Simulation summary

| Compound | Symmetry | System | Method | Remark | Result |
|---|---|---|---|---|---|
| a-InZnO (In:Zn = 5:1) | - | O atom (bonded to 3 In and 1 Zn at 1.95 to 2.43 Å), pristine, quenched model 1 | LAK on r2SCAN geometries | such values missed their lab check; a learned potential made the glass | quadrupole coupling C_Q of ¹⁷O 3.45 MHz |
| β-Si3N4(0001) with 6.0 NH2 and 6.0 NH per nm² | - | band of the antisymmetric N-H stretch of hydrogen-bonded NH2 bonded to Si (one mode per cell) at the reacting site after the step N-H* + Hf(NEtMe)4 → N-Hf(NEtMe)3* + HNEtMe, 1.5 nm² cell | PBEsol | not checked against measurements; the product may have lower forms | infrared intensity (per cell, field normal to the surface) 27 km/mol |
| gas-phase ion-pair formation e⁻ + GeHEt2 → GeEt2⁺ + H⁻ + e⁻ | - | - | PBE0-D3(BJ)//ωB97X-D3(BJ) | not checked against measurements | thermochemical threshold energy at 0 K 9.18 eV |
| CaF2-type platinum dialuminide | - | - | LAK | not checked against measurements | Fermi surface area summed over both spins 37.4 Å⁻²; mean Fermi velocity 11.3 ×10⁵ m/s; density of states at the Fermi level 0.375 states/(eV atom) |
| bare Ru(0001) | - | reaction HfI4 → HfI3* + I* at a full inhibitor layer of ethanol (bound by EtOH → C2H5O* + ½ H2; 5.7 per nm²), less one molecule per cell,, 1.57 nm² cell, gas at 10 Pa | transition-state theory on optB88-vdW//r2SCAN+rVV10 | not checked against measurements; from a constrained structure, not a true saddle; the inhibitors move aside, over an unknown barrier; the rate leaves out the wait in a deeper state, so may be far too fast; the top may be a constrained point on the way into the layer; with estimated vibrations | log10 of the net rate per site in s⁻¹, ignoring competing reactions (150 °C) 3.8; log10 of the net rate per site in s⁻¹, ignoring competing reactions (250 °C) 2.9; log10 of the net rate per site in s⁻¹, ignoring competing reactions (350 °C) 2.2 |
| interstitial F at the coincidence interface of C54 TiSi2(001) with Si-terminated 3C-SiC(111) | - | one solute atom in 0.59 nm², cells matched 3:7 at the surfaces, in-plane twist 10.7°, SiC strains 1.6% and 1%, abc setting ordered shortest to longest | r²SCAN | not checked against measurements; an idealized interface, with no sites tried inside the SiC | segregation energy from an interstitial site in bulk TiSi2 (negative if bound) (most stable site) -2.19 eV |
| Al(Me-amd)(CH3) adsorbed on Cu(111) | - | Me-amd: N,N'-dimethylacetamidinate | rev-vdW-DF2 | - | shortest bond from adsorbate Al to surface Cu 2.54 Å; longest Al-C bond length within the adsorbate 2.37 Å; Al-N bond length within the adsorbate 1.95 Å; longest C-N bond length within the adsorbate 1.45 Å; C-C bond length within the adsorbate 1.49 Å |
| tetragonal (P42/nmc) HfO2 with Mg on 3.12% of the cation sites and compensating vacancies on 1.56% of the O sites | - | clamped to the polar phase's (111) plane at +3% biaxial strain, in its own lowest orientation, one quasi-random Hf31MgO63 cell | HSE06 on r2SCAN+rVV10 geometries | not checked against measurements; the tetragonal cell is distorted, and is tetragonal only on average | calculated band gap (counting any defect levels) 5.8 eV |
| m-hafnium oxide | - | Si_O, Wyckoff position 4e, coordinated by 3 Hf and 1 O at an average distance of 2.19 Å | HSE06 | a further charge may be stable | highest stable charge 6 e |
| one Zr atom on defect-free freestanding single-layer 1T-SnS2 | - | - | RPBE on r2SCAN+rVV10 geometries | the same calculation in r2SCAN+rVV10 missed its lab check; may not be converged | binding energy (at its deepest site, against the free atom, positive if bound) 8.09 eV; energy relative to the free atom (at the transition state for passing through) -4.43 eV |
| amorphous phase of In-Ga-Zn-O with 3:1:2 cation stoichiometry | - | O atom (bonded to 2 In and 2 Zn; 3.98 Å from the defect) at an O vacancy holding one H (charge +1; as H on metal; the missing O was bonded to 3 In; nearest metals In at 2.0 Å, In at 2.3 Å, In at 2.5 Å, Zn at 3.6 Å and In at 3.7 Å) | LAK on r2SCAN geometries | such values missed their lab check; a learned potential made the glass | quadrupole coupling C_Q of ¹⁷O -2.57 MHz |
| gas-phase dissociative ionization e⁻ + SnMeF → SnF⁺ + CH3 + 2 e⁻ | - | - | CCSD(T)//ωB97X-D3(BJ) | not checked against measurements | thermochemical threshold energy at 0 K 9.66 eV |
| IGZO | P2/m, No. 10 | Ca diffusing interstitially, with its cations ordered, path: the lowest for long-range travel along one line, charge +2 | PBEsol | not checked against measurements | migration barrier 1.42 eV |
| Si0.75Ge0.25(001)-(2×1) at the Si in-plane lattice parameter (ε = −1.0%), otherwise clean | - | reaction Cl* + H* → HCl(g) (recombinative desorption) at the two atoms of one dimer (Si-Cl and Ge-H), in-plane supercell area 2.36 nm² | r2SCAN+rVV10 | one random arrangement of the alloy | zero-point correction to the reaction energy (to the separated products) -0.07 eV |
| two-atom system of uncharged Rb and Au in free space | - | lowest state found, referenced to the free atoms | scalar-relativistic LDA | not checked against measurements | interaction energy (0.35 Å apart) 9917.6 eV; interaction energy (0.4 Å apart) 6837.7 eV; interaction energy (0.45 Å apart) 4810.9 eV; interaction energy (0.5 Å apart) 3415.5 eV; interaction energy (0.6 Å apart) 1829.6 eV; interaction energy (0.7 Å apart) 1061.9 eV |
| gas-phase ion-pair formation e⁻ + Si(O)MeF → Si(O)Me⁺ + F⁻ + e⁻ | - | - | ωB97M-V//ωB97X-D3(BJ) | not checked against measurements | thermochemical threshold energy at 0 K 11.19 eV |